Fe₇Co in Immm, No. 71, (011) facet, terminated by half a layer of Fe over Fe, Fe, Fe, Fe, Fe and Co and, on the other side, terminated by half a layer of Fe over Fe and Co by r2SCAN meta-GGA → average surface energy of the two slab faces 2.63 J m-2, directionally averaged mean tensile surface stress f 2.1 N/m
MnOF₂ in P2₁/c, No. 14, (100) facet, terminated by F over Mn and, on the other side, terminated by O over O by r2SCAN meta-GGA → average surface energy of the two slab faces 0.27 J m-2, occupied surface-state level above the bulk VBM 0.18 eV, directionally averaged mean tensile surface stress f 0.2 N/m
YRh₄B₄ in P4₂/nmc, No. 137, (001) facet, terminated by Y over Rh₂B₂ and, on the other side, terminated by Rh₂B₂ over Rh₂B₂ by r2SCAN meta-GGA → average surface energy of the two slab faces 1.75 J m-2, directionally averaged mean tensile surface stress f 1.2 N/m
Sc₆Zr₂N in C2/c, No. 15, (110) facet, terminated by Sc over Sc and Zr and, on the other side, terminated by Sc over Sc₂N by r2SCAN meta-GGA → average surface energy of the two slab faces 1.51 J m-2, directionally averaged mean tensile surface stress f 1.1 N/m